First-principles data

With DFT (r2SCAN), we obtain for NbMoBeB2 [Cmcm] a density of 7.15 g/cm³, a cohesive energy of 6.19 eV/atom and a states at Fermi level of 0.28 per eV per atom.